Crystal; Symmetry; System; Theory; Density of states within about 0.4 eV of the Fermi energy [states/eV per atom]
Ta2Nb4C3; C2/m; neutral Nb vacancy (site 2 of 2), 27-atom cell; PBEsol; 0.525